First-principles data

HSE06 ΔSCF on r²SCAN+rVV10 geometries gives a C atom (bonded to O and 2 C; one of 2 alike) of intact adsorbed acetylacetone (enol) on fluorinated (-111) face of monoclinic-phase HfO2 carrying 18.3 fluorine atoms per square nanometer (coverage 0.76 × 10¹⁴ cm⁻²) (remark: not checked against measurements; the surface is metastable, as it has a lower form; a bond of the surface opens) a core-level C 1s binding-energy shift (relative to C bonded to O and 2 C in gaseous Hacac, C-O 1.25 Å, C-C 1.43 to 1.50 Å) of 2.05 eV.

PBEsol ΔSCF on r²SCAN+rVV10 geometries gives a C atom (in CO; bonded to O, and to O and C of the surface) of reacted CO (turned into C2H3O (with CH3 from the slab, on O)) on α-cristobalite-type SiO2(101) with a surface OCH3 concentration of 4.9 × 10¹⁸ m⁻² (coverage 0.61 × 10¹⁴ cm⁻²) (remark: not checked against measurements; other products may be lower; less sure, as electrons probably drifted into a level that the hole pulls down) a core-level C 1s binding-energy shift (relative to C bonded to O in gaseous CO) of -2.78 eV.

PBEsol ΔSCF on r²SCAN+rVV10 geometries gives a C atom (in C12H30HfN3; bonded to 2 H, N and C; one of 6 alike) of the adsorbed product of the step O-H* + Hf(NEt2)4 → O-Hf(NEt2)3* + HNEt2 on hydroxylated α-Al2O3(0001), with 15.3 bridging OH per nm² (coverage 0.73 per nm²) (remark: not checked against measurements; the product may have lower forms) a core-level C 1s binding-energy shift (relative to C bonded to 2 H, N and C in gaseous Hf(NEt2)4, a mean over 8 such atoms) of -1.48 eV.